## bare, unpassivated (100) MgO, surface Mg atom (bonded to 5 O, and to Cl of the adsorbate; 0.1 Å above the adsorbate-free surface's top heavy atom; one of 3 alike) beside intact adsorbed Si2Cl6, adsorbed at an areal density of 0.71/nm²
r²SCAN+rVV10 results
remark: a bond of the surface opens
shortest bond length Mg-O: 2.01 Å
longest bond length Mg-O: 2.30 Å
bond length Mg-Cl (to the adsorbate): 2.55 Å